Task: estimate the r2SCAN result for Gd2Be2GeO7 in P-421m.
Answer: Gd-projected mean phonon frequency 134 1/cm, Be-projected mean phonon frequency 681 1/cm, Ge-projected mean phonon frequency 313 1/cm and O-projected mean phonon frequency 471 1/cm

Q: What does r2SCAN+U give for SrWF5 in C2/c?
A: The Sr-projected mean phonon frequency is 148 1/cm, the W-projected mean phonon frequency is 160 1/cm and the F-projected mean phonon frequency is 265 1/cm.

Task: estimate the r2SCAN result for NiAsSe in P213.
Answer: Ni-projected mean phonon frequency 196 1/cm, As-projected mean phonon frequency 174 1/cm and Se-projected mean phonon frequency 167 1/cm

Q: What does r2SCAN give for Cs2KFe(CN)6 in P21/c?
A: The Cs-projected mean phonon frequency is 46 1/cm, the K-projected mean phonon frequency is 125 1/cm, the Fe-projected mean phonon frequency is 320 1/cm, the C-projected mean phonon frequency is 700 1/cm and the N-projected mean phonon frequency is 492 1/cm.

Q: What does r2SCAN+rVV10 give for Cs6OCl4 in R-3c?
A: The Cs-projected mean phonon frequency is 60 1/cm, the O-projected mean phonon frequency is 223 1/cm and the Cl-projected mean phonon frequency is 107 1/cm.

Q: What does r2SCAN+rVV10 give for InOCl in Pmmn?
A: The In-projected mean phonon frequency is 165 1/cm, the O-projected mean phonon frequency is 435 1/cm and the Cl-projected mean phonon frequency is 177 1/cm.

Q: What does r2SCAN give for LaMg2MnN4 in Pmn21?
A: The La-projected mean phonon frequency is 117 1/cm, the Mg-projected mean phonon frequency is 315 1/cm, the Mn-projected mean phonon frequency is 333 1/cm and the N-projected mean phonon frequency is 479 1/cm.

Task: estimate the r2SCAN result for Gd2SiO4Te in Pbcm.
Answer: Gd-projected mean phonon frequency 116 1/cm, Si-projected mean phonon frequency 574 1/cm, O-projected mean phonon frequency 466 1/cm and Te-projected mean phonon frequency 111 1/cm

Task: estimate the r2SCAN result for Ti2AlC MAX phase in P63/mmc.
Answer: Ti-projected mean phonon frequency 288 1/cm, Al-projected mean phonon frequency 225 1/cm and C-projected mean phonon frequency 609 1/cm

Task: estimate the r2SCAN result for BiMg2O4 in Fd-3m.
Answer: DOS-weighted average phonon frequency ωav 327 1/cm, Debye temperature θD from the average phonon frequency 628 K, largest phonon band gap 71 1/cm, zero-point energy correction 60.9 meV per atom and isochoric specific heat capacity (298 K) 0.434 J g⁻¹ K⁻¹

Q: What does r2SCAN give for La3YSc4O12 in Pm?
A: The La-projected mean phonon frequency is 131 1/cm, the Y-projected mean phonon frequency is 162 1/cm, the Sc-projected mean phonon frequency is 299 1/cm and the O-projected mean phonon frequency is 383 1/cm.

Task: estimate the r2SCAN result for Sc2IrO6 in P42/mnm.
Answer: Sc-projected mean phonon frequency 255 1/cm, Ir-projected mean phonon frequency 205 1/cm and O-projected mean phonon frequency 438 1/cm

Task: estimate the r2SCAN result for Ba6SrZr(BO3)6 in R-3.
Answer: Ba-projected mean phonon frequency 101 1/cm, Sr-projected mean phonon frequency 140 1/cm, Zr-projected mean phonon frequency 232 1/cm, B-projected mean phonon frequency 882 1/cm and O-projected mean phonon frequency 446 1/cm

Task: estimate the r2SCAN+rVV10 result for CmTeCl in P4/nmm.
Answer: average phonon frequency of Cm 75 1/cm, Te-projected mean phonon frequency 104 1/cm and Cl-projected mean phonon frequency 193 1/cm

Task: estimate the r2SCAN result for CsAgF3 in I4/mcm.
Answer: Cs-projected mean phonon frequency 67 1/cm, Ag-projected mean phonon frequency 153 1/cm and F-projected mean phonon frequency 218 1/cm

Q: What does r2SCAN give for C15 NbCr2 in Fd-3m?
A: The Nb-projected mean phonon frequency is 171 1/cm and the Cr-projected mean phonon frequency is 235 1/cm.